formula	case	theory	remark	result
the gas-phase reaction AlH2(acac) → AlH(CH3C(O)CHC(CH2)O) + H2	acac: acetylacetonate	transition-state theory on PBE0-D3(BJ) with Lindemann falloff	the same calculation in ωB97M-V missed its lab check on main-group rates	log10 of the rate constant in s⁻¹ (300 °C, in 100 Pa of N2) -4.5
gas-phase proton-transfer reaction SiF₄ + HCOOH → SiF₃OCHO + HF	-	transition-state theory with Eckart tunneling on PW6B95-D3(BJ)//ωB97X-D3(BJ)	the same calculation in ωB97M-V missed its lab check on rates	log10 of the rate constant in cm³ molecule⁻¹ s⁻¹ (100 °C, high-pressure limit) -21.3; log10 of the rate constant in cm³ molecule⁻¹ s⁻¹ (200 °C, high-pressure limit) -19.8; log10 of the rate constant in cm³ molecule⁻¹ s⁻¹ (300 °C, high-pressure limit) -18.8; log10 of the rate constant in cm³ molecule⁻¹ s⁻¹ (400 °C, high-pressure limit) -18.1
C dangling bond back-bonded to three Si atoms near the Al₂O₃/4H-SiC(0001) interface	1.0 Å into the 4H-SiC from interface 2, the C face, (000-1), of 4H-SiC against Al2O3, total charge +1, reaction: C-H → bare C + H in a nearby bond	HISS	one path at one site in one model; the same calculation in HSE06 missed its lab check	energy of the initial state relative to the neutral passivated site alone and a hole at the valence edge of 4H-SiC -0.14 eV; energy of the transition state relative to the neutral passivated site alone and a hole at the valence edge of 4H-SiC 2.67 eV
Mg replacing Ti at the (011) twin boundary of C54-type TiSi₂	0.88 nm⁻² solute, setting a < b < c	r²SCAN	-	shortest Mg-Si distance 2.74 Å; shortest Mg-Ti distance 3.09 Å; Bader charge of the Mg solute 1.62 e; expansion normal to the boundary, relative to the clean one 0.03 Å
TiN(111), with a full layer of O in the places of the next N, and H on one O in three	bis(cyclopentadienyl)dihydridomolybdenum adsorbed, 0.93 nm² cell, gas at 10 Pa	transition-state theory on r2SCAN+rVV10	not checked against measurements	log10 of the equilibrium fractional coverage by the intact molecule, ignoring reactions (250 °C) -3.9
[Zn(C₇H₆N₂)(OH)(H₂O)₂]⁺(aq)	tetrahedral, singlet, ligand bound by 1 ring N, protonated at ring N; ligand, in any protonation state: benzimidazole	ωB97M-V/SMD//B3LYP-D4 with no outer waters	-	HOMO energy -9.076 eV; LUMO energy (may be a diffuse state) 0.416 eV; continuum solvation energy -334.2 kJ/mol; dipole moment (about the center of mass) 14.12 D
polar orthorhombic (Pca21) HfO2	(001) film at -2% biaxial strain, single domain, axis 1 the long one and 3 along the polarization as counted from fluorite	GGA-PBEsol	not checked against measurements	piezoelectric constant e33 -0.75 C/m²; piezoelectric constant e31 -0.89 C/m²; piezoelectric constant e32 -1.43 C/m²; piezoelectric constant e15 -0.03 C/m²; piezoelectric constant e24 0.82 C/m²
gas-phase dissociation InCpMe⁺ → InMe + Cp⁺	-	ωB97M-V//ωB97X-D3(BJ)	not checked against measurements	dissociation energy at 0 K 3.69 eV